First-principles data

| compound | space group | system | experiment | method | remark | result |
|---|---|---|---|---|---|---|
| Zn3InAlSe3S3 | No. 1 | - | - | DFT (PBEsol) | - | bulk modulus B0 45 GPa |
| Cu3Co4Ge2 | No. 164 | - | - | r2SCAN+rVV10 | - | enthalpy of formation 0.1 eV per atom |
| SrAgGaGe2 | No. 119 | - | - | DFT (PBEsol) | - | enthalpy of formation -0.4 eV per atom |
| BaPbBO3Br | No. 143 | (0001) in-plane biaxial strain of +2.4% | - | HSE06 hybrid DFT | - | calculated min. direct gap 5.218 eV |
| In2Al4AsSb5 | No. 156 | - | - | DFT (PBEsol) | - | lowest q = 0 optical phonon frequency ν_opt (minus sign if imaginary) 25.24 cm^-1 |
| TaNbSi2P2 | No. 99 | - | - | PET-OMAD-S (machine-learned potential) | - | Hill-averaged shear modulus GH 111.0 GPa; E_Hill 273.5 GPa; C11 283.9 GPa; C12 112.9 GPa; C13 93.85 GPa; C33 368.6 GPa |
| La2Hf2O7 | C2/m | - | - | DFT (PBEsol) | doubtful | reciprocal of the direction-averaged inverse hole effective mass 1.686 mₑ |
| Al2SeSH2 | No. 1 | - | - | r2SCAN+D3(BJ) | - | maximum zone-centre vibrational frequency of the computational cell 4368 cm^-1 |
| AgRhPt2Al4 | No. 99 | - | - | DFT (PBEsol) | - | enthalpy of formation -0.8 eV per atom |
| PdTe2 | P-3m1 | +2% uniaxial strain along [11-20], other dimensions held | - | rev-vdW-DF2 | - | density of electronic states g(E) within roughly 0.2 eV on either side of the Fermi level 0.511 states/eV per atom; average electron speed at the Fermi level 6.139 10⁵ m/s; strain energy 3.461 meV/atom; σ (uniaxial, tension positive) 2.144 GPa |
| RuPd3Al4 | Im-3m | - | - | DFT (PBEsol) | - | density of electronic states g(E) within roughly 0.4 eV on either side of the Fermi level 0.431 states/eV per atom; Hill-averaged shear modulus GH 52.93 GPa; E_Hill 145.0 GPa; maximum zone-centre vibrational frequency of the computational cell 314.8 cm^-1; ΔE_mix vs. Pm-3m PdAl and Pm-3m RuAl -24.33 meV/atom; isotropic Poisson ratio (VRH) 0.369 |
| Na3PSe4 (sodium tetraselenophosphate) | No. 31 | fixed Ag3PSe4 cell | - | evGW0@r2SCAN | - | calculated min. direct gap 3.178 eV |
| Cs2MgH4 | No. 139 | -1.6% strain applied along the [100] axis | - | DFT (PBEsol) | without LO-TO splitting | highest-frequency Γ mode without LO–TO splitting 1027 cm^-1 |
| CrC2 | No. 191 | - | - | r2SCAN+SOC | not the ground state | density of electronic states g(E) within roughly 0.2 eV on either side of the Fermi level 0.353 states/eV per atom; maximum spin magnetic moment on a single atom 2.463 μ_B; maximum absolute local orbital moment 0.006 μ_B |
| LaMn2AlGaC | No. 99 | - | - | SCAN+rVV10 | - | total magnetic moment per atom 0.9 μB/atom |
| Ba3Ti2O7 | No. 42 | -2.25% [010] uniaxial strain, lateral dimensions fixed | - | DFT (PBEsol) | without LO-TO splitting | highest-frequency Γ mode without LO–TO splitting 658 cm^-1 |
| trigonal Se | P3121 | -2.25% biaxial strain in the (10-10) plane | unstrained Se (trigonal, P3121): highest zone-centre phonon = 237 cm⁻¹ (A1 Raman) | HSE06+D3 | without LO-TO splitting | highest-frequency Γ mode without LO–TO splitting 268 cm^-1 |
| SrTaP2O8 | No. 12 | - | - | HSE06 hybrid DFT | - | average volume per atom 14 Å³/atom |
| InCu2Sb | Pmmm | - | - | HSE06 hybrid DFT | doubtful: it includes the strain energy of another functional's geometry | enthalpy of formation 0.2 eV per atom |
| YTeCl | No. 129 | - | - | HSE06 hybrid DFT | - | calculated min. direct gap 1.254 eV |
| HfVWSi6 | No. 42 | - | - | PET-MAD-S 1.6 (machine-learned potential) | - | bulk modulus B0 158 GPa |
| V4C3 | No. 12 | - | - | HSE06 hybrid DFT | doubtful: it includes the strain energy of another functional's geometry | energy per atom referenced to the Cmmm structure 35.39 meV/atom |
| ZrP2O6F2 | No. 164 | under biaxial strain of +3% in the (0001) plane, other dimensions fixed | - | HSE06+D3(BJ) | - | lowest q = 0 optical phonon frequency ν_opt (minus sign if imaginary) 79.12 cm^-1 |
| BaTiN2 | No. 129 | - | - | DFT (PBEsol) | - | lowest q = 0 optical phonon frequency ν_opt (minus sign if imaginary) 81.05 cm^-1 |